Calculated properties

- P42/nmc-phase HfO2 with 3.12% Sr cation substitution, charge-compensated by vacancies on 1.56% of O sites, plus uncompensated vacancies on another 3.12% of O sites, stress-free, Hf31SrO61 SQS supercell, one configuration: r2SCAN+rVV10 (remark: the tetragonal cell is distorted, and is tetragonal only on average) effective coordination number of Sr 7.5, mean Sr bond length 2.518 Å, effective coordination number of Hf 6.5, mean Hf bond length 2.133 Å, effective coordination number of O 3.4, mean O bond length 2.136 Å